DFT-PBEsol gives LaScO3 [R3c] (fixed YScO3 cell) a me* of 1.70 m_e.
DFT (LDA) gives Ge2Sc2Te5 [P-3m1] a me* of 0.51 m_e.
DFT-r2SCAN predicts that Cd3ZnS3Se [Pm] has a me* of 0.15 m_e.
DFT-PBE predicts that MgCd3Zn4O8 [Pm] (+2.25% [001] uniaxial strain, lateral dimensions fixed) has a me* of 0.11 m_e.
PW91 gives LaLuO3 [P3m1] (remark: doubtful) a me* of 1.21 m_e.
Experiment gives unstrained Nb2O5 (phase not stated) an electron mass of 3 m_e (density-of-states). DFT-PBE gives Nb2O5 [Pbam] ((010)-plane biaxial strain: +1.5%) a me* of 0.94 m_e.
DFT (LDA) predicts that SnSSe [P-3m1] ((0001)-plane biaxial strain: +1%) has a me* of 0.30 m_e.
DFT-r2SCAN predicts that K3LaCl6 [Fm-3m] has a me* of 0.52 m_e.
WC predicts that Cu2AlGaO4 [P-3m1] (-2% biaxial strain in the (0001) plane) has a me* of 0.52 m_e.
DFT-PBE gives Sn2CSiO8 [C2] a me* of 0.56 m_e.
DFT-PBEsol gives fluorite-type SrCl2 [Fm-3m] (+1% biaxial strain in the (001) plane) a me* of 0.38 m_e.
DFT-PBEsol predicts that Cd2MgZnTe4 [Aem2] has a me* of 0.09 m_e.
GFN1-xTB (tight binding) predicts that SnSi5C6 [Cm] ([001] axis strained uniaxially by +1.5%) has a me* of 0.72 m_e.
revTPSS gives ordered Ge0.5Si0.5O2 [P321] a me* of 0.57 m_e.
DFT (LDA) predicts that SnPbHf2O6 [Amm2] ((010)-plane biaxial strain: +2%) has a me* of 0.35 m_e.
DFT-PBE predicts that Bi2FeAlO6 [R-3] ((0001)-plane biaxial strain: -1%) (remark: doubtful) has a me* of 2.87 m_e.